DFT results

Formula, Space group, Case, Theory, Remark, Formation energy from the elements [eV atom⁻¹], lab value
CsAg2TlSe2, P-3m1, -, DFT (r2SCAN), -, -0.58, -
rhombohedral BiSnCa2O6, R3, -, MACE-MPA-0 (machine-learned potential), -, -2.18, -
trigonal HfSc2Sr3O9, P-3m1, -, DFT (LDA), doubtful: it includes the strain energy of another functional's geometry, -3.35, -
hexagonal lutetium monotelluride, P6_3/mmc, -, MACE-MPA-0 (machine-learned potential), -, -1.14, -
hexagonal Al2FeZr6, P-62m, -, MACE-MPA-0 (machine-learned potential), -, -0.32, -
orthorhombic Ge2Te, Cmcm, -, DFT (r2SCAN), doubtful: it includes the strain energy of another functional's geometry, 0.00, -
scheelite-type calcium molybdate, -, -, r2SCAN+rVV10, -, -2.80, formation enthalpy = -372.3 kcal/mol (298 K)
orthorhombic Sc4BaO7, Pmmn, -, SevenNet-l3i5 (machine-learned potential), -, -3.35, -
W3VS7Te, P3m1, spins ferromagnetic, rev-vdW-DF2, -, -0.87, -
orthorhombic Rh5Ta, Cmmm, -, DFT (LDA), doubtful: it includes the strain energy of another functional's geometry, -0.38, -
BaSr2CdSb2O, I4mm, -, DFT (r2SCAN), -, -1.43, -
La2Ag4Al3Si, P-4m2, -, DFT-PBEsol, -, -0.37, -
ZrHfMoN3, I4mm, -, DFT-PBEsol, -, -1.44, -
RhAl3, P63/mmc, -, hybrid DFT (HSE06), doubtful: it includes the strain energy of another functional's geometry, -0.81, -
tetragonal zirconium tritelluride, P4/nmm, -, DFT (r2SCAN), -, -0.45, -
cubic Ni7LaO12, Im-3, -, DFT-PBEsol, doubtful, -1.21, -
monoclinic AlBr2I, C2/m, -, MACE-MPA-0+D3(BJ) (machine-learned potential), -, -1.26, -
trigonal Ni4Pt3RuGe4, P3m1, -, DFT (r2SCAN), doubtful: it relaxed to a cell whose proportions differ from the given one's by over 8%, -0.20, -
monoclinic Sn3HgPb2S6, C2/m, -, PET-MAD-S 1.6 (machine-learned potential), -, -0.48, -
tetragonal HgPbSe2, I-42d, -, PET-MAD-S 1.6 (machine-learned potential), -, -0.33, -
cubic GaLuY6O, F-43m, -, hybrid DFT (HSE06), doubtful: it includes the strain energy of another functional's geometry, -0.74, -
cubic GaPtTiLi, F-43m, -, DFT-PBEsol, -, -0.82, -
tetragonal Ga2Sr3Se6, I4/mmm, -, hybrid DFT (HSE06), doubtful: it includes the strain energy of another functional's geometry, -1.36, -
Hf3WS6Se2, C2/m, -, r2SCAN+rVV10, -, -1.42, -
Cs2PdBi2, Cmcm, -, DFT-PBEsol, -, -0.40, -
orthorhombic Au2GeTe3, Imm2, -, DFT (LDA), -, 0.18, -
TaNi3, P63/mmc, -, hybrid DFT (HSE06), -, -0.27, -
tetragonal In2AgAu9, I4/mmm, "I4/mmm ordering, 67% unlike pairs", SevenNet-0 (machine-learned potential), -, -0.11, -
orthorhombic copper cadmium tin sulfide, Ama2, -, DFT-PBEsol, -, -0.36, -
Ti3Co4Pt, R-3m, -, DFT-PBEsol, -, -0.48, -
tetragonal CoZrHfSi2, I-4m2, -, hybrid DFT (HSE06), doubtful: it includes the strain energy of another functional's geometry, -0.51, -
CoGaB2O6, R-3, spins ferromagnetic, RPA@r2SCAN, doubtful: it includes the strain energy of another functional's geometry, -2.09, -